MgCdHf2Bi2 (Cmcm) | WC (remark: doubtful: it includes the strain energy of another functional's geometry) | energy of mixing ΔE$_{mix}$ (reference states: MgHfBi and CdHfBi, both in space group I4/mmm) 2.809 meV atom⁻¹